DFT-PBEsol run on VTi3C4 [Pm-3m] finished: formation energy per atom = -0.8 eV per atom